DFT results

RPA@r2SCAN run on hexagonal ScAgNiGa [P6_3mc] finished: formation energy from the elements = -0.4 eV atom⁻¹
hybrid DFT (HSE06) run on tetragonal LuAg4 [I4/m] finished: formation energy from the elements = -0.2 eV atom⁻¹
MACE-MPA-0 (machine-learned potential) run on orthorhombic TiRh5 [Cmmm] finished: formation energy from the elements = -0.4 eV atom⁻¹
DFT (PBEsol) run on Mg4LaAl3 [P4/mmm] finished: formation energy from the elements = -0.1 eV atom⁻¹
PET-OMat-S (machine-learned potential) run on rhombohedral InGaB5Sb7 [R3m] finished: formation energy from the elements = 0.4 eV atom⁻¹
DFT (PBEsol) run on orthorhombic Ru6Ag6CuNi3 [Fmm2] finished: formation energy from the elements = 0.4 eV atom⁻¹
DFT (r2SCAN) run on tetragonal Nb3Pt5 [P4/mmm] finished: formation energy from the elements = -0.7 eV atom⁻¹
DFT (r2SCAN) run on monoclinic HfTi2N3 [C2/m] finished: formation energy from the elements = -2.0 eV atom⁻¹
DFT (PBEsol) run on Hg2Zn3Se4Te [Imm2] finished: formation energy from the elements = -0.4 eV atom⁻¹
hybrid DFT (HSE06) run on monoclinic Sn7Ga2O6 [C2/m] (remark: doubtful: it includes the strain energy of another functional's geometry) finished: formation energy from the elements = -0.7 eV atom⁻¹
DFT-LDA run on triclinic C12H4F4Br2O2 [P-1] (remark: doubtful: it includes the strain energy of another functional's geometry) finished: formation energy from the elements = -0.4 eV atom⁻¹
DFT (PBEsol) run on tetragonal zinc titanium nitride [I-42d] finished: formation energy from the elements = -1.0 eV atom⁻¹
hybrid DFT (HSE06) run on trigonal Ge3Pb8C [P3m1] (remark: doubtful: it includes the strain energy of another functional's geometry) finished: formation energy from the elements = 0.5 eV atom⁻¹
MS0 run on trigonal ordered Mg0.5Hg0.25Cd0.25Se [P31m] (remark: doubtful: it includes the strain energy of another functional's geometry) finished: formation energy from the elements = -0.9 eV atom⁻¹
rev-vdW-DF2 run on rhombohedral In5B2N5P2 [R3m] finished: formation energy from the elements = 0.4 eV atom⁻¹
DFT-LDA run on orthorhombic RbHg2AlTe4 [I222] finished: formation energy from the elements = -0.4 eV atom⁻¹
hybrid DFT (HSE06) run on monoclinic SnWS2Se2 [C2/m] (remark: doubtful: it includes the strain energy of another functional's geometry) finished: formation energy from the elements = -0.3 eV atom⁻¹
optPBE-vdW run on monoclinic SbAs3Te6 [P2_1/m] (remark: doubtful: it includes the strain energy of another functional's geometry) finished: formation energy from the elements = 0.0 eV atom⁻¹
BEEF-vdW run on orthorhombic AsTaO4 [Cmc2_1] (remark: doubtful: it includes the strain energy of another functional's geometry) finished: formation energy from the elements = -2.1 eV atom⁻¹
rVV10 run on triclinic AsSCl [P-1] finished: formation energy from the elements = -0.5 eV atom⁻¹
hybrid DFT (HSE06) run on hexagonal V4ZnC2As [P-6m2] finished: formation energy from the elements = -0.6 eV atom⁻¹
DFT-LDA run on cubic TiTaFeCo [F-43m] (remark: doubtful) finished: formation energy from the elements = -0.3 eV atom⁻¹
MACE-MPA-0 (machine-learned potential) run on ZrPdAg [I4mm] finished: formation energy from the elements = -0.5 eV atom⁻¹
RPA@r2SCAN run on Ti4GaC2Se [P-6m2] finished: formation energy from the elements = -1.0 eV atom⁻¹